Computed values

With PET-OMat-S+D3(BJ) (machine-learned potential), we obtain for Bi3InS2Te4 in R3m a C44 of 18.04 GPa and a ν_H of 0.310.

Calculations on MgZr4InC2 in P-6m2 with PET-OMat-S (machine-learned potential) (remark: without LO-TO splitting) yield a highest optical phonon frequency at Γ of 557 cm-1.

Calculations on Ta3Ir3Ge2Si in P-62m with LAK (remark: doubtful: it includes the strain energy of another functional's geometry) yield an enthalpy of formation of -0.53 eV atom⁻¹.

With PET-OMat-S (machine-learned potential), we obtain for Ta2Cr3Fe in R-3m a bulk modulus K of 226 GPa.

Calculations on MgCdS2 in P3m1 with r²SCAN yield a directional harmonic mean hole mass ⟨1/m_h*⟩⁻¹ of 0.583 m₀.

Calculations on Sr3HfTiO7 in I4mm with GGA-PBEsol yield an average volume per atom of 13.7 Å³/atom.

With r²SCAN, we obtain for MgLa2MoO6 in R-3 a ρ of 6.545 g/cm^3, an average nearest-neighbor distance of 2.100 Å, a unit-cell edge length a of 5.679 Å, a c of 13.46 Å and a mean bond length between the Mo site and its 6 nearest neighbours of 2.024 Å.

Calculations on NbW2Mo4 in C2/m (+1.6% uniaxial strain along [001], other dimensions held) with PET-MAD-S 1.6 (machine-learned potential) yield a strain-induced change in total energy of 3.865 meV atom⁻¹ and an applied uniaxial stress (σ > 0 for tension) of 4.709 GPa.

Calculations on CaSnS2 in R-3m with PET-OMat-S+D3(BJ) (machine-learned potential) yield an average volume per atom of 23.6 Å³/atom.

With GGA-PBEsol, we obtain for MgMn3SeSTe2 in Cm a net spin moment of 1.87 Bohr magnetons per atom.

With HSE, we obtain for Zr2AuNiCu2In2 in P-4m2 a calculated bandgap energy of 0.00 eV.

Calculations on TiPt2Al in P4/mmm (-3% biaxial strain parallel to (001)) with PET-MAD-S 1.6 (machine-learned potential) yield a strain-induced change in total energy of 25.54 meV atom⁻¹ and a half-trace of the in-plane stress tensor (compression negative) of -9.514 GPa.